First-principles data

r2SCAN+rVV10 gives orthorhombic K<sub>2</sub>P<sub>2</sub>S<sub>6</sub> in Immm a bulk modulus of 17 GPa.